First-principles data

r²SCAN+rVV10 gives CuNi [R-3m, no. 166] a total magnetic moment per atom of 0.31 Bohr magnetons per atom. DFT (PBEsol) predicts that a (100)-oriented film of TaHfSi (about 11 Å thick (on the ordered crystal's own axes), with Mo for the outermost Ta) has an average nearest-neighbor distance of 2.658 Å, a height difference Δz between the highest and lowest atoms of 9.562 Å and a nearest-neighbor distance between a substituted site and the rest of the film of 2.584 Å. optB88-vdW gives hafnium at the zirconium position (Hf_Zr) (4-fold site) in Zr3Ge2 [P4/mbm, no. 127] (1 in 18) a N(E) within ~0.4 eV of EF of 0.726 states/eV per atom. HSEsol gives a neutral vacancy on the manganese sublattice (V_Mn) (site 3 of 5) in quadruple perovskite Mn7BiO12 [Cm, no. 8] (40-atom cell) a net spin magnetization integrated over the cell of 49 μB and a max. atomic spin moment ms of 3.648 μB. DFT (r2SCAN) gives Cu2BaP2(100) [I4/mmm, no. 139] (7.9 Å film) (remark: doubtful) a N(E) within ~0.2 eV of EF of 0.487 states/eV per atom. DFT (r2SCAN) gives AuCa6Sb2(10-10) [P-62m, no. 189] (21.3 Å film) a work function Φ of 2.70 eV. DFT-LDA predicts that a neutral native sulfur interstitial (S_i) in Ge7S3SeTe3 [P1, no. 1] (70-atom cell, from the pure elements) (remark: doubtful: it includes the strain energy of another functional's geometry) has a defect formation enthalpy ΔHf of 0.52 eV. DFT (r2SCAN) gives Hg2SiTe4(101) [I-42m, no. 121] (16.7 Å film) an ionization potential (IP) of 5.40 eV. DFT (r2SCAN) gives a neutral O interstitial in Sc2HfIr9 [P4/mmm] (24-atom cell) a maximum host-atom displacement Δr_max of 0.160 Å. MGGAC gives arsenic at the oxygen position (As_O) in a sheet of GeO (12.5% As) (remark: doubtful) a work function Φ of 5.27 eV. rev-vdW-DF2 gives silver at the copper position (Ag_Cu) (site 1 of 3) in AlCu3Ca4 [Pmm2, no. 25] (1 in 12) a N(E) within ~0.4 eV of EF of 0.658 states/eV per atom. DFT-LDA predicts that the (110) surface of VMo [Pm-3m] (8.6 Å film) (remark: doubtful: it includes the strain energy of another functional's geometry) has a γ_surf of 3.21 J/m². PBEsol+DMFT predicts that PtCo4(110) [I4/m, no. 87] (4.0 Å film) has a maximum PM-phase persistent d-shell moment of 1.690 μB, a maximum instantaneous local moment of a d shell of 1.915 μB and a quasiparticle mass enhancement factor m*/mb of 5.115. hybrid DFT (HSE06) gives a neutral calcium antisite on the aluminum site (Ca_Al) in Al4Mg8Ca [C2/m, no. 12] (26-atom cell) a N(E) within ~0.4 eV of EF of 0.354 states/eV per atom. hybrid DFT (HSE06) predicts that a neutral selenium antisite on the silver site (Se_Ag) in a sheet of AgSeO3 (20-atom cell) (remark: doubtful) has a work function Φ of 5.97 eV. DFT (PBEsol) predicts that half-Heusler IrTiAs has a lowest optical phonon frequency at Γ (imaginary shown as negative) of 205.1 cm^-1 and an optical anisotropy Δn (ne − no) of 0.000. optPBE-vdW gives InRbP(010) [C2/m, no. 12] (8.3 Å film) an ionization potential (IP) of 2.82 eV. DFT (r2SCAN) predicts that Ag5Pd5Mg2 [C2/m, no. 12] has a ΔHf of -0.27 eV/atom. r²SCAN+D3(BJ) gives a free-standing 2D crystal of Ge2PtSe2Te2 [C2/m, no. 12] (2 layers) an ionization potential (IP) of 5.45 eV. DFT-LDA predicts that CuBi2O4(100) [I4/mmm, no. 139] (3.9 Å film) (remark: doubtful: it includes the strain energy of another functional's geometry) has a γ_surf of 0.99 J/m². DFT (r2SCAN) predicts that Ga2Zn6Ag3BO12 [I222, no. 23] has a directional harmonic mean hole mass ⟨1/mh*⟩⁻¹ of 2.163 mₑ and a mixing energy relative to AgZn2BO4 and AgZn2GaO4 in the I-42m structure of 7.761 meV per atom. mBEEF predicts that Ti3Te(111) [Pm-3m, no. 221] (7.1 Å film) has a N(E) within ~0.2 eV of EF of 1.466 states/eV per atom. DFT (PBEsol) gives molybdenum at the tin position (Mo_Sn) in chalcopyrite SnZnAs2 (1 in 8) a substitution energy E_sub of 2.06 eV. HSE06@PBE predicts that cubic CdSe [F-43m, no. 216] has a computed band gap of 1.40 eV. In the lab, it shows a band gap of 1.7 eV (sphalerite, 300 K, direct). DFT (r2SCAN) gives Al6GaAg2(100) [C2/m, no. 12] (8.5 Å film) a γ_surf of 0.96 J/m². DFT (r2SCAN) gives O substituting for N in Ba2RhBiN [P4/mmm] (1 in 6) a substitution energy E_sub of -2.61 eV. hybrid DFT (HSE06) gives Cu3La3Sb4 [I-43d, no. 220] a computed largest gap near EF of 0.554 eV and a computed highest occupied to lowest unoccupied eigenvalue gap of 0.554 eV. DFT-LDA predicts that a neutral F vacancy in K2PdF4 [P4/mmm] (28-atom cell) has a net spin magnetization integrated over the cell of 1 μB and a max. atomic spin moment ms of 0.688 μB. DFT (r2SCAN) gives a neutral N interstitial in Co2NiCuAl4 [Amm2] (32-atom cell) a N(E) within ~0.4 eV of EF of 0.454 states/eV per atom. BEEF-vdW predicts that a neutral rhodium antisite on the gold site (Rh_Au) (4-fold site) in Ga4Au3RhCa2 [P-4m2, no. 115] (30-atom cell, from the pure elements) (remark: doubtful: it includes the strain energy of another functional's geometry) has a defect formation enthalpy ΔHf of -1.01 eV. HSE03 predicts that Cu2Ag3Au2(110) [Cmmm, no. 65] (12.0 Å film) has a computed band gap of 0.00 eV. vdW-DF2 predicts that the (100) surface of AgCu4Al2 [I4/mmm] (6.0 Å film) (remark: doubtful: the cells may differ in a second way, such as a distortion that only some of them made, so their differences needn't come from the stated change) has a N(E) within ~0.2 eV of EF of 0.304 states/eV per atom.